According to r2SCAN, PtAgIn4 (P4/mmm) has an average Bader charge of Pt of -1.31 e, an average Bader charge of Ag of -0.65 e and an average Bader charge of In of 0.49 e.
At the r2SCAN level, Ca3 Ni8 Sn1 (R3m) shows an average Bader charge of Ca of 1.25 e, an average Bader charge of Ni of -0.49 e and an average Bader charge of Sn of 0.17 e.